Calculations on the etch step *IrF2 + *F → IrF3(g) (the Ir is an adatom, and takes F from the terrace) on Ir(111) with 1.0 F per nm² on its terrace (1.02 nm² cell) with r²SCAN+rVV10 (remark: not checked against measurements; a higher saddle may lie on the way; a structure isn't fully relaxed; the open-shell product is less sure; the saddle may be that of another motion) yield a highest overall barrier between any state and a later state, with the desorption step counted of 4.32 eV.

With r²SCAN+rVV10, we obtain for the reaction Hf-O + H2O → Hf-OH + H-O of one molecule with one Hf-O bond in a-Hf<sub>2</sub>Si<sub>2</sub>O<sub>5</sub>N<sub>2</sub> (at one 2.36 Å bond picked as typical, with the attacked Hf bonded to 6 O and 1 N, and the leaving O to 3 Hf at angles of 91° and 124° to the bond, at the transition state) (remark: a learned potential made the glass; other bonds change too) a Bader charge on the attacked Hf atom of 2.58 e, a net atomic charge of the leaving O from Bader analysis of -1.25 e, a Bader charge on the O atom of the molecule of -1.31 e and a q<sub>Bader</sub>(transferred H) of 0.61 e.